Calculated properties

Compound, Symmetry, Case, Method, Mean electron effective mass [electron masses]
Lu2SnTe, I-42d, -, OFR2, 0.91
Br1 Cl1 Cu2 I4, Pm, -, GGA-PBEsol, 1.83
Ge1 O6 Pd2, C2/m, "two-dimensional (2D) nanosheet, layer count 2", GGA-PBEsol, 1.21
Ga2TeSe, C2/m, -, HSE12, 0.30